Calculated properties

- Nb3C2 (space group R-3c), (0001) surface, 10.0 Å film: DFT-HSE06 E_vac − EF 4.77 eV